First-principles data

Within r2SCAN meta-GGA, YIrO4 (space group P21/c) is found to have a sizes of spin moments (with spin-orbit coupling, Ir) of 0.57 μB.
TiNi6Ga (space group P4/mmm) was studied in r2SCAN meta-GGA, where its states at the Fermi level per eV per atom of its element (Ti 3d) equals 0.18, its states at the Fermi level per eV per atom of its element (Ni 3d) equals 0.69, its states at the Fermi level per eV per atom of its element (Ga 4s) equals 0.021 and its states at the Fermi level per eV per atom of its element (Ga 4p) equals 0.11.